Relaxed structures from a DFT study of the reaction AlCl* → Al* + Cl* on Al/Rh-terminated RhAl(110) precovered with 5.9 Cl per nm²

They can include metastable forms and reference structures, such as a clean host or a free molecule. Learned potentials proposed many of the starting structures, and made any amorphous part.

A slab (Al32Cl6Rh32), relaxed in rev-vdW-DF2 with the first 32 atoms held:
70
Lattice="10.3569 0 0 -3.4523 9.7646 0 0 0 22.5" pbc="T T F"
Rh 0.863 1.221 6
Al 3.452 1.221 6
Rh 6.042 1.221 6
Al 8.631 1.221 6
Al 0 3.662 6
Rh 2.589 3.662 6
Al 5.178 3.662 6
Rh 7.768 3.662 6
Rh -0.863 6.103 6
Al 1.726 6.103 6
Rh 4.315 6.103 6
Al 6.905 6.103 6
Al -1.726 8.544 6
Rh 0.863 8.544 6
Al 3.452 8.544 6
Rh 6.042 8.544 6
Al 0 0 8.114
Rh 2.589 0 8.114
Al 5.178 0 8.114
Rh 7.768 0 8.114
Rh -0.863 2.441 8.114
Al 1.726 2.441 8.114
Rh 4.315 2.441 8.114
Al 6.905 2.441 8.114
Al -1.726 4.882 8.114
Rh 0.863 4.882 8.114
Al 3.452 4.882 8.114
Rh 6.042 4.882 8.114
Rh -2.589 7.324 8.114
Al 0 7.324 8.114
Rh 2.589 7.324 8.114
Al 5.179 7.324 8.114
Rh 0.867 1.228 10.199
Al 3.46 1.238 10.234
Rh 6.059 1.205 10.229
Al 8.638 1.205 10.246
Al -0.008 3.663 10.202
Rh 2.589 3.662 10.199
Al 5.187 3.661 10.202
Rh 7.768 3.662 10.204
Rh -0.88 6.119 10.229
Al 1.719 6.085 10.234
Rh 4.312 6.095 10.199
Al 6.898 6.119 10.246
Rh 0.863 8.544 10.204
Al 3.443 8.533 10.237
Rh 6.042 8.544 10.187
Al -1.716 8.556 10.237
Rh 2.674 0.014 12.227
Rh -0.802 2.432 12.218
Rh 4.34 2.509 12.2
Rh 0.839 4.814 12.201
Rh 5.981 4.891 12.218
Rh 2.505 7.309 12.227
Rh -2.631 7.441 12.282
Rh 4.358 9.647 12.282
Al -0.017 0.05 12.377
Al 6.994 2.387 12.361
Al 8.541 4.936 12.36
Al 5.196 7.273 12.377
Al 5.171 0.001 12.476
Al 1.759 2.441 12.475
Al 3.42 4.882 12.476
Al 0.008 7.322 12.477
Cl 6.009 3.311 14.245
Cl -0.824 4.016 14.245
Cl 2.123 1.284 14.43
Cl 3.058 6.04 14.43
Cl -1.259 7.326 14.409
Cl 2.985 9.762 14.408
